Na3NbO4 in P2/c; r2SCAN; magnetic moment per atom 0.00 Bohr magnetons per atom
BiPt2Ba in P63/mmc; r2SCAN; atomic volume 27.4 Å^3/atom
Ta4C2N in I4/mmm; r2SCAN; magnetic moment per atom 0.00 Bohr magnetons per atom
MoTlF6 in C2/m; r2SCAN+U; computed Eg 1.50 eV
AlVO4 in C2/m; r2SCAN; atomic volume 10.6 Å^3/atom
Al2MgTe4 in I-4; HSE06 with spin-orbit coupling; Eg (HSE06+SOC) 2.65 eV; HSE06 spin splitting at the valence band maximum 17 meV; Rashba parameter at the valence band maximum (HSE06) 0.06 eV Å; CBM spin splitting (HSE06) 0.000 meV; ΔE_valley (VBM, HSE06) 0.000 meV; difference between the minimum direct gap and the fundamental gap (HSE06+SOC) 0.01 eV
Fe8Si3O16 in P1, transition: Curie; r2SCAN+U fit to orders, Monte Carlo; Curie point from a fit to magnetic orderings 340 K
PtNdSb in F-43m; PBE; atomic volume 25.8 Å^3/atom